{"formula": "isolated slab with 5 metal-atom layers built from bulk ferroelectric Pca21 ZrO2 in the (111) orientation", "case": "c as the polar axis, uptake of 2 H2O per surface in a 46 Å² cell", "xc": "r2SCAN+rVV10", "remark": "not checked against measurements; includes the effect of the field from its faces' net charge; it may have no barrier to the lower form; only metastable", "surface excess stress per side of the slab, parallel to the 7.17 Å cell axis (negative if compressive) [N/m]": 0.33, "excess stress per surface transverse to the 7.17 Å cell edge (positive values tensile) [N/m]": 0.59, "magnitude of the excess shear stress per face along the 7.17 Å cell edge [N/m]": 0.51}